Simulation summary

At the HSE06 fit to orders level, CuFeRh2O5 (P-6m2) (transition: Néel) shows a Curie-Weiss temperature by the fit to orders in HSE06 of -1745 K.
According to HSE06 fit to orders, Cu5FeRh6O13 (P-6m2) (transition: Néel) has a Curie-Weiss temperature by the fit to orders in HSE06 of -1923 K.
At the HSE06 fit to orders level, Mn3WN4 (P-43m) (transition: Néel) shows a Curie-Weiss temperature by the fit to orders in HSE06 of -2073 K.
According to HSE06 fit to orders, LiNiOF (Pmc2_1) (transition: Néel) has a Curie-Weiss temperature by the fit to orders in HSE06 of 5 K.